Crystal	Case	Theory	Bader charge of O (ground state) [e]	Change in the Bader charge of O (from the perfect crystal) [e]
baddeleyite-type hafnium oxide	Nb-Ba pair (Nb$_\text{Hf}$–Ba$_\text{Hf}$), charge -1, atom: O with 1 Nb at 1.87 Å, 1 Hf at 2.13 Å and 1 Ba at 2.59 Å, 1.9 Å from the defect	r2SCAN meta-GGA	-1.17	0.12